Simulation summary

Within ωB97M-V//ωB97X-D3(BJ), gaseous Ga(OAc)2 (name: bis(acetato)gallium) is found to have a Ga 4s contribution to the orbital occupied by the extra electron in the rearranged anion of 45 %, an O 2p contribution to the orbital occupied by the extra electron in the rearranged anion of 31 %, a Ga 4p contribution to the orbital occupied by the extra electron in the rearranged anion of 18 % and a √⟨r²⟩ for the orbital holding the added electron in the rearranged anion of 2.1 Å.
Within r2SCAN+rVV10, the reaction Si-O + HBr → Si-Br + H-O of one molecule with one Si-O bond in amorphous organosilicate dielectric (SiCOH) averaging 0.67 methyl groups per silicon atom (simulated as Si<sub>27</sub>C<sub>18</sub>O<sub>45</sub>H<sub>54</sub>) (attack on Si bonded to 3 O and 1 C, cleaving one 1.65 Å bond to O that bridges 2 Si at 127°, site chosen for low TS energy) (remark: not checked against measurements; the glass is a bond-switching model) is found to have an encounter complex energy relative to the infinitely separated molecule and glass of -0.15 eV.
Within transition-state theory on r2SCAN+rVV10, the reaction [C2H5O]* + Hf(NMe2)4 → NMe2* + [C2H5O]Hf(NMe2)3 (Hf(NMe2)4 = tetrakis(dimethylamido)hafnium) at a full inhibitor layer of ethanol (bound by EtOH → C2H5O* + ½ H2; 5.4 per nm²), less one molecule per cell, on Co(0001) (clean surface) (10 Pa gas pressure, 1.47 nm² cell) (remark: not checked against measurements; an unconfirmed saddle; the reference layer relaxed to a lower form; with estimated vibrations) is found to have a common logarithm of the net per-site reaction rate in s⁻¹ at 150 °C, competition from other reactions ignored of -14.8, a common logarithm of the net per-site reaction rate in s⁻¹ at 250 °C, competition from other reactions ignored of -13.0 and a common logarithm of the net per-site reaction rate in s⁻¹ at 350 °C, competition from other reactions ignored of -11.8.
the electron-attachment-induced fragmentation of vapor-phase CuCl(N<sub>2</sub>) into Cu(N<sub>2</sub>)⁻ and neutral Cl was studied in ωB97M-V//ωB97X-D3(BJ) (remark: not checked against measurements), where its thermodynamic energy threshold E<sub>thr</sub> at 0 K equals 3.62 eV.
Within rev-vdW-DF2, an adlayer of MoCp on Mo(110) (periodic surface cell of 1.12 square nanometres) (remark: not checked against measurements; lies above a mixture of thinner and denser layers in rev-vdW-DF2) is found to have an average formation energy per adsorbate at a coverage of 1.8 nm⁻², relative to bulk Mo and gas-phase CH<sub>4</sub> and H<sub>2</sub> of 4.46 eV.
the coincidence interface of Cu(111) with O-terminated α-quartz SiO2(0001) (4:1 coincidence cell, rotation angle 0°, SiO<sub>2</sub> strained by 2.8% and 2.8%) was studied in r2SCAN+rVV10 (remark: the same calculation in r2SCAN missed its lab check; an idealized interface; the bare oxygen-rich face may have a lower form; the clean interface may be only metastable), where its W<sub>adh</sub> equals 4.09 J/m² and its work of separation for cleavage at the interface, each surface retaining its interfacial atoms equals 4.60 J/m².
the gas-phase ion-pair formation e⁻ + Et2S → CH3CH2S⁻ + C2H5⁺ + e⁻ (parent molecule: diethyl sulfide) was studied in r2SCAN-D4//ωB97X-D3(BJ) (remark: not checked against measurements), where its thermodynamic energy threshold E<sub>thr</sub> at 0 K equals 9.26 eV.
Within LAK on r2SCAN geometries, a Zn atom (bonded to 4 O; 3.55 Å from the defect) at an O vacancy holding one H (charge -1; as H on metal; the missing O was bonded to 2 Ga and 1 Zn; nearest metals In at 2.0 Å, In at 2.1 Å, In at 2.4 Å, Ga at 2.8 Å and Ga at 3.5 Å) in amorphous InGaZnO<sub>4</sub> (remark: such values missed their lab check; a learned potential made the glass; it may ionize in a larger cell; metals trap two of the electrons, and in HSE06 such forms are almost never as stable as charge +1) is found to have a ⁶⁷Zn C_Q of 25.2 MHz.
The removal of one surface atom as SiF(g) on Si0.5Ge0.5(100), with OH on each dimer's Si and H on its Ge, on alternate sides of the row, after replacing 0.8 OH per nm² by F (in-plane supercell area: 1.23 nm2) was studied in rev-vdW-DF2//r2SCAN+rVV10 (remark: not checked against measurements; an upper bound; one random arrangement of the alloy), where its E<sub>removal</sub> (easiest site found, any ligands from the surface) equals 5.41 eV.
gaseous AsCl3 (name: arsenic trichloride) was studied in B2GP-PLYP-D3(BJ)//ωB97X-D3(BJ), where its vertical IE equals 10.74 eV.
Within HSE06-D3//r2SCAN+rVV10, AlMe2Cl adsorbed on Si(110), with one H on each top Si atom (coverage 0.80 per nm², intact) (remark: not checked against measurements; counts from the monomer, though the vapour can be largely dimers) is found to have an adsorption energy, negative when adsorption is favourable of -0.61 eV.
cerium-doped ZrO<sub>2</sub> in the polar Pca2_1 phase, Ce on 6.25% of cation sites (fully relaxed, one Zr<sub>30</sub>Ce<sub>2</sub>O<sub>64</sub> SQS, uniform switching through the tetragonal P4_2/nmc structure) was studied in HSE06 on r2SCAN+rVV10 geometries (remark: not checked against measurements), where its energy barrier for polarization reversal equals 32.2 meV per formula unit.